According to r²SCAN ΔSCF on r²SCAN+rVV10 geometries, a surface As atom (bonded to 3 Ga, and to Si of the adsorbate; 0.3 Å below the adsorbate-free surface's top heavy atom) beside the adsorbed product of the step Si2Cl6 → SiCl3* + SiCl3* (SiCl3 = trichlorosilyl) on pristine GaAs(110) (at a coverage of 0.74/nm²) (remark: its lab check passed, but had no case like this; the product may have lower forms) has a core-level As 3d5/2 binding-energy shift (relative to the substrate's own line) of 0.74 eV, an initial-state part of the As 3d5/2 shift (relative to the substrate's own line) of 0.54 eV and a final-state (screening) part of the As 3d5/2 shift (relative to the substrate's own line) of 0.20 eV.